Calculated properties

| Compound | System | Method | Remark | Highest temperature of the ALD window (scanned from 50 to 400 °C) [°C] |
|---|---|---|---|---|
| rhodium thermal ALD on the Rh(211) surface by alternating Rh(CH₂CHCH₂)₃ and HCOOH pulses | doses: 10 Pa for 2 s then 100 Pa for 10 s, with 5 s purges | a mean-field microkinetic model on RPBE//rev-vdW-DF2 (worse than guessing on published processes) | this model missed its lab check; every site acts as a step edge in the model; the precursor already loosens a ligand as it lands; the model has no sink for the precursor's carbon, so any that stays limits growth; no sign that the precursor is stable | 400 |